We ran r2SCAN+rVV10 on one He atom in amorphous InGaZnO4 (at one cell's bottleneck, in a ring of 1 Ga, 2 In, 1 Zn and 4 O atoms, centred 1.52 Å from the nearest atom of the undisturbed glass, closest contact He to O 2.07 Å, at the transition state) (remark: a learned potential made the glass) and found that its Bader atomic charge Q(He) is -0.06 e, its Δr$_{max}$ of the host atoms is 0.65 angstrom and its strain energy stored in the glass is 0.52 eV.
We ran r2SCAN+rVV10 on one CH4 molecule in amorphous SiO2 (at one cell's bottleneck, in a ring of 7 Si and 7 O atoms, centred 2.02 Å from the nearest atom of the undisturbed glass, closest contact H to O 1.96 Å, at the transition state) (remark: a learned potential made the glass) and found that its 7th highest harmonic frequency of the guest (host atoms fixed) is 1360 1/cm, its 8th highest harmonic frequency of the guest (host atoms fixed) is 1350 1/cm, its 9th highest harmonic frequency of the guest (host atoms fixed) is 1300 1/cm, its 10th highest harmonic frequency of the guest (host atoms fixed) is 440 1/cm, its 11th highest harmonic frequency of the guest (host atoms fixed) is 350 1/cm and its 12th highest harmonic frequency of the guest (host atoms fixed) is 320 1/cm.